We ran PBE+D3(BJ) on As substituting for Se (next to 3 Mo) in MoWS3Se (P3m1) (1 in 6) and found that its unit-cell parameter a is 3.183 angstrom, its unit cell dimension c is 24.32 angstrom, its doped-site bond distance d_avg, averaged over the 3 nearest neighbours is 2.543 angstrom and its change in cell volume per atom is -0.598 %.
We ran MACE-MPA-0+D3(BJ) (machine-learned potential) on a freestanding sheet of Ge6As5P and found that its formation energy per atom is 0.10 eV atom⁻¹.
We ran HSE06 on a (010)-oriented surface of Sn3SeTe2 (C2/m) (13.1 Å thick) and found that its IP is 4.70 eV.
We ran LAK on a neutral Ta vacancy in TaNbO5 (Pm) (28-atom cell, from the pure elements) (remark: doubtful: it includes the strain energy of another functional's geometry) and found that its E_form is 18.43 eV.
When V2Hf2CN3 (C2/m) is calculated with PBEsol, the unit-cell parameter a is 10.21 angstrom, the lattice parameter b is 3.073 angstrom, the unit cell dimension c is 5.268 angstrom, the ρ is 10.44 g/cm3, the mean nearest-neighbour distance is 2.068 angstrom and the lattice angle β of the conventional cell is 99.11 degrees.
We ran PBEsol on Li substituting for Mg in dolomite-type MgCdC2O6 (R-3) (1 in 4) (remark: doubtful: it includes the strain energy of another functional's geometry) and found that its substitutional energy is 3.50 eV.
We ran MACE-MPA-0 (machine-learned potential) on a (100)-oriented surface of GaPO4 (I-4) (9.9 Å thick) and found that its surface energy σ is 0.85 J m⁻².
When the Nb_W defect in WTaS4 (P-6m2) (1-in-4 replacement) is calculated with PBE (remark: doubtful: it includes the strain energy of another functional's geometry), the substitutional energy is -0.88 eV.